| crystal | space group | functional | RbScSbH–RbAlSbH mixing energy (P3m1 endmembers as reference) [meV atom⁻¹] |
|---|---|---|---|
| Rb3ScAl2Sb3H3 | R3 | r2SCAN0 | 18.45 |